Simulation summary

With PBEsol on HSE06 geometries, we obtain for the Zn-Be pair (Zn_Ga–Be_Ga) in hexagonal gallium nitride (charge -1, spin 1/2, about C1 symmetry, nucleus: Ga with 4 N at 1.93 to 1.96 Å, 1.96 Å from the atom with the most spin) a quadrupole coupling eQVzz/h of ⁶⁹Ga of 5.88 MHz and a net spin on the atom (in its Voronoi cell) of 0.000 electrons.
With HSE, we obtain for the Ti-F pair (Ti_Ga–F_O) in β-gallium oxide (charge +1, spin 1/2, on the O site with 3 Ga at a mean 1.91 Å and the Ga site with 6 O at a mean 2.00 Å, about C1 symmetry, nucleus: Ga with 4 O at 1.83 to 1.88 Å, 3.45 Å from the atom with the most spin) a quadrupole coupling eQVzz/h of ⁶⁹Ga of 18.8 MHz, a field-gradient asymmetry η of 0.50, a net spin on the atom (in its Voronoi cell) of 0.002 electrons, a net s spin on the atom (in its PAW sphere) of 0.001 electrons and a net p spin on the atom (in its PAW sphere) of 0.001 electrons.